First-principles data

HSE06 predicts that ZrCoSi (Cmcm) has a DOS within ~0.4 eV of EF of 0.361 states/eV per atom.

PBEsol gives Ti5VGa6 (Immm) a DOS within ~0.4 eV of EF of 0.687 states/eV per atom, a Hill shear modulus of 79.20 GPa, an isotropic Young's modulus in the Voigt–Reuss–Hill (VRH) scheme of 198.6 GPa, a Poisson's ratio (Voigt–Reuss–Hill average) of 0.254, a longitudinal acoustic velocity (polycrystalline average) of 6.022 km s⁻¹ and a polycrystalline transverse sound velocity of 3.459 km s⁻¹.

v2-sregTM predicts that Re substituting for Mn in MnPdCu4 (F-43m) (1 in 4) has a DOS within ~0.4 eV of EF of 0.488 states/eV per atom, a spin polarization near EF of -15.57 %, a total spin magnetic moment of the cell of 13.15 μB and a largest atomic spin magnetic moment of 3.952 μB.

HSE06 gives a Bi dopant on a Co site (Bi_Co) in L10 CoPt (P4/mmm, no. 123) (1 in 16) (remark: doubtful: the cells may be in different spin or electronic states, so their differences needn't come from the stated change) a DOS within ~0.4 eV of EF of 0.335 states/eV per atom, a spin polarization near EF of -32.57 %, a total spin magnetic moment of the cell of 36.88 μB and a largest atomic spin magnetic moment of 2.424 μB.

r²SCAN predicts that neutral N in an interstitial position (N_i) in Zr3Co2In3 (P31m, no. 157) (24-atom cell) has a DOS within ~0.4 eV of EF of 0.531 states/eV per atom.

vdW-DF3-opt1 gives CaSi3 (I4/mmm, no. 139) a DOS within ~0.4 eV of EF of 0.345 states/eV per atom.

r²SCAN gives a Zn dopant on a Mo site (Zn_Mo) (site 1 of 2) in molybdenum mononitride (P31c, no. 159) (1 in 24) a DOS within ~0.4 eV of EF of 0.367 states/eV per atom.

AM05 predicts that a W dopant on a Ti site (W_Ti) (8-fold site) in Ti5Ge3 (P63/mcm, no. 193) (1 in 20) has a DOS within ~0.4 eV of EF of 0.759 states/eV per atom.

HSEsol gives Ag3CuCo2Sn2 (R-3m, no. 166) a DOS within ~0.4 eV of EF of 0.234 states/eV per atom.

LDA gives a Se dopant on a S site (Se_S) in Zr2S (P-3m1, no. 164) (1 in 9) a DOS within ~0.4 eV of EF of 0.524 states/eV per atom.

HSE06 predicts that Ni5SnGe (P4/mmm, no. 123) has a DOS within ~0.4 eV of EF of 0.199 states/eV per atom.

PBEsol predicts that V2Fe4Ni3Pt3 (I4/mmm, no. 139) has a DOS within ~0.4 eV of EF of 0.861 states/eV per atom, a spin polarization near EF of -8.70 %, a largest atomic spin magnetic moment of 2.632 μB and an energy relative to the composition-weighted average of VFe2Pt3 and VFe2Ni3 in their P4/mmm forms of -16.26 meV atom⁻¹.

r²SCAN+rVV10 gives a Zr dopant on a Sc site (Zr_Sc) in ScNbAs (P4/nmm, no. 129) (1 in 8) a DOS within ~0.4 eV of EF of 0.516 states/eV per atom.

r²SCAN+SOC predicts that Cd substituting for Nb in D022 NbPd3 (I4/mmm) (11.1% Cd) has a DOS within ~0.4 eV of EF of 0.478 states/eV per atom.

SCAN+rVV10 predicts that a Mo dopant on a Mn site (Mo_Mn) in YMn2Si2 (I4/mmm, no. 139) (1 in 10) has a DOS within ~0.4 eV of EF of 0.496 states/eV per atom, a spin polarization near EF of -17.23 %, a total spin magnetic moment of the cell of 18.86 μB and a largest atomic spin magnetic moment of 2.548 μB.

OFR2 predicts that tantalum monocarbide (P-62m, no. 189) has a DOS within ~0.4 eV of EF of 0.562 states/eV per atom.

HSE03+SOC predicts that a Pb dopant on an Al site (Pb_Al) in Nb2AlC MAX phase (1 in 8) has a DOS within ~0.4 eV of EF of 0.324 states/eV per atom.

HSE06 gives a neutral C-on-Mo antisite defect (C_Mo) in Ta2MoSi2C5 (P3m1, no. 156) (40-atom cell) a DOS within ~0.4 eV of EF of 0.272 states/eV per atom.

r²SCAN predicts that a Tl dopant on an In site (Tl_In) in MgIn2Bi (P4/mmm, no. 123) (1 in 16) has a DOS within ~0.4 eV of EF of 0.405 states/eV per atom.

PBEsol predicts that Al substituting for Pt (11-fold site) in Pt2Si (P-62m) (8.33% Al) has a DOS within ~0.4 eV of EF of 0.216 states/eV per atom.

LDA gives a neutral Si-on-Ge antisite defect (Si_Ge) in Ti2SiGe (Pmmm, no. 47) (32-atom cell) a DOS within ~0.4 eV of EF of 0.660 states/eV per atom.

PBEsol predicts that BaTaSe3 (P63/mmc, no. 194) has a DOS within ~0.4 eV of EF of 0.349 states/eV per atom.

optPBE-vdW predicts that a Ge dopant on a C site (Ge_C) (next to 1 Hf, 2 Nb and 3 Ta) in HfTa2Nb2C5 (C2/m, no. 12) (1 in 15) has a DOS within ~0.4 eV of EF of 0.335 states/eV per atom.

PBEsol predicts that a neutral missing Sn atom (v_Sn) (site 2 of 2) in MoPd12Sn3 (P4/mmm, no. 123) (32-atom cell) has a DOS within ~0.4 eV of EF of 0.577 states/eV per atom, a spin polarization near EF of 4.74 % and a largest atomic spin magnetic moment of 0.488 μB.